First-principles data

[r²SCAN] Li₄MgCd₂ZnTe₄Br₄ (space group Pmc2₁, #26): formation enthalpy = -1.19 eV atom⁻¹
[r2SCAN+U] K2LiCrF6 (space group Fm-3m): incompressibility = 56 GPa
[r²SCAN] Sc2Ti5O13 (space group Cmcm), (001) surface: adsorption energy (E_ads) of H₂O = -1.33 eV
[r²SCAN] Pd₁₃Si₂ (space group P1̄, #2), (12̄1) slab: work function φ = 5.00 eV
[r²SCAN] In2VO4(AsO4) (space group Pmma), neutral O vacancy, O-rich: defect formation enthalpy ΔH_f = 2.23 eV
[r2SCAN+rVV10] K₂Ba₆Ge₄Te₅ (space group C2, #5), (010) slab: surface energy = 0.45 J/m2
[HSE] Mg5Zn2As2Te4 (space group P-3m1): calculated energy gap = 1.29 eV
[r²SCAN] NaTi₉S₁₆ (space group P3̄m1, #164): density ρ = 3.07 g cm⁻³, energy relative to competing phases = 3 meV atom⁻¹, cohesive energy = 5.06 eV atom⁻¹, density of states at the Fermi level = 0.46 per eV per atom
[r²SCAN] Sr9O8S (space group P-3m1): rigidity modulus = 55 GPa, Young's modulus (Y) = 136 GPa
[r²SCAN] thortveitite-type Y₂Si₂O₇, (132) slab: surface energy = 1.25 J/m2
[HSE] NbV₃O₁₀ (space group P2₁, #4): calculated energy gap = 3.07 eV
[DFT-LDA] hexagonal GeO₂: magnetic moment per atom = 0.00 Bohr magnetons per atom